First-principles data

At the r2SCAN level, the ZrCuGa(10-10) surface [P63/mmc] (top layer CuGa, then 2 Zr) shows a workfunction of 4.88 eV. According to r2SCAN, the (001) surface of CuMg4O5 [I4/mmm] (ending in MgO over MgO, MgO and MgO) has a workfunction of 4.50 eV. At the r2SCAN level, the half-Heusler MgNiSb(111) surface (top layer Sb, then Ni) shows a workfunction of 4.82 eV. According to r2SCAN, the La3Ag2In4(010) surface [C2/m] (top layer La3Ag2In4, then La3Ag2In4) has a workfunction of 3.66 eV. According to r2SCAN, the ScPtGa2(010) surface [Cmcm] (top layer Sc, then 2 Ga) has a workfunction of 3.79 eV. At the r2SCAN+rVV10 level, the (0001) surface of NiPtF2 [R-3m] (ending in Pt over F) shows a workfunction of 6.78 eV. According to r2SCAN, the NdOs2Si2(103) surface [I4/mmm] (top layer Os, then Si) has a workfunction of 4.22 eV. At the r2SCAN level, the (010) surface of PdAuF4 [C2/c] (ending in 2 F over 2 Au) shows a workfunction of 8.21 eV. At the r2SCAN level, the Ag3CrF7(100) surface [Cm] (top layer 2 F, then F) shows a workfunction of 7.19 eV. At the r2SCAN level, the MgZr3PdPt2In2(131) surface [Amm2] (top layer 0.5 Pd (out of PdIn), then 2 Pt) shows a workfunction of 4.03 eV. At the r2SCAN level, the Hf6PtAl2(0001) surface [P-62m] (top layer Hf3Pt, then Hf3Al2) shows a workfunction of 3.56 eV. According to r2SCAN, the Zr3O(10-10) surface [R32] (top layer Zr3O, then Zr3O) has a workfunction of 3.10 eV.